Formula  System  Functional  Remark  Core-level Ga 2p binding-energy shift (relative to its element's mean in the defect-free film) [eV]
a-InGaZnO4  Ga atom (with a share of the trapped electrons; neighbours O at 1.88, 1.88, 1.90, 2.07 and 2.09 Å; nearest metal In at 2.93 Å; 2.24 Å from the defect) at an O vacancy (charge 0; the missing O was bonded to 3 In and 1 Ga; nearest metals In at 1.7 Å, In at 2.2 Å, Ga at 2.2 Å, In at 2.3 Å and Ga at 3.5 Å)  r²SCAN ΔSCF  not checked against measurements; a learned potential made the glass; it may ionize in a larger cell  -0.34